First-principles data

Calculations on a (100)-oriented surface of CoTe2 (cobalt ditelluride) (#12) (slab thickness = 9.6 Å) with HSE06 yield a workfunction of 5.08 eV.

Calculations on the (100) surface of Ti2Bi (I4/mmm) (8.1 Å film) with HSE06 (remark: doubtful: the cells may differ in a second way, such as a distortion that only some of them made, so their differences needn't come from the stated change) yield a workfunction of 4.03 eV.

With HSE06, we obtain for VRh(110) surface (#123) (slab thickness = 21.0 Å) a workfunction of 4.59 eV.

With rVV10, we obtain for LaRhAsF(101) surface (#129) (slab thickness = 10.9 Å) a workfunction of 3.84 eV.

Calculations on Ta2RuNiSn2(110) surface (#122) (slab thickness = 8.6 Å) with LAK yield a workfunction of 4.34 eV.

Calculations on YNi4Ga2Al(11-20) surface (#166) (slab thickness = 4.0 Å) with r²SCAN yield a workfunction of 4.32 eV.

With r²SCAN, we obtain for a (001)-oriented surface of HgS (mercury(II) sulfide) (#59) (slab thickness = 12.4 Å) a workfunction of 5.38 eV.

With PBEsol, we obtain for a (001)-oriented slab of MgCu4P2 (thickness ≈ 9 Å, indices referred to the ordered cell, Hg substituted for the outermost Mg) a workfunction of 4.75 eV.

With r²SCAN, we obtain for Ba2NiCu(11-20) surface (#160) (slab thickness = 6.4 Å) a workfunction of 2.42 eV.

With PBEsol, we obtain for a (100)-oriented surface of Si2C (disilicon carbide) (#119) (slab thickness = 9.7 Å) (remark: doubtful: the k-mesh, or the interpolation on it, may be too coarse) a workfunction of 4.61 eV.

Calculations on a P-on-S substitution (3-fold site) in a sheet of Pd3V2S8 (x_P = 12.5%) with HSE06 (remark: doubtful) yield a workfunction of 6.75 eV.

With HLE17, we obtain for the (100) surface of ZrPd2Cu (Pmmn) (9.1 Å film) a workfunction of 4.64 eV.

Calculations on a sheet of Hf2TaS3Se3 (R3) (1 layer) with rVV10 (remark: doubtful) yield a workfunction of 5.07 eV.

With r²SCAN, we obtain for SrScSb(100) surface (#129) (slab thickness = 6.8 Å) a workfunction of 3.25 eV.

With PBEsol+SOC, we obtain for MnCo3(100) surface (#139) (slab thickness = 3.5 Å) a workfunction of 4.36 eV.

With r2SCAN+rVV10, we obtain for Ta2WMn(100) surface (#51) (slab thickness = 8.9 Å) a workfunction of 4.82 eV.

When MoSi2 (I4/mmm) is measured, the work function is 4.73 eV. With PBEsol, we obtain for the (001) surface of MoSi2 (Pnma) (4.2 Å film) a workfunction of 3.89 eV.

Calculations on LaRh2P2(100) surface (#139) (slab thickness = 6.2 Å) with HSE06 yield a workfunction of 4.07 eV.

Calculations on Pd3CuIn2(110) surface (#123) (slab thickness = 9.2 Å) with r²SCAN yield a workfunction of 4.61 eV.

Calculations on BaSr2Au6(10-10) surface (#191) (slab thickness = 14.2 Å) with N12 yield a workfunction of 3.28 eV.

Calculations on Pt2PdTe6(11-20) surface (#162) (slab thickness = 10.5 Å) with TM (remark: doubtful: the cell, or its vacuum, may be too small for this result) yield a workfunction of 4.89 eV.

With r²SCAN, we obtain for LaFe2PN(100) surface (#63) (slab thickness = 5.6 Å) a workfunction of 3.64 eV.

Calculations on Ru3Ir(11-20) surface (#187) (slab thickness = 8.1 Å) with vdW-DF-cx yield a workfunction of 4.34 eV.

Calculations on Ti2VC2(001) surface (#12) (slab thickness = 11.0 Å) with r²SCAN yield a workfunction of 2.93 eV.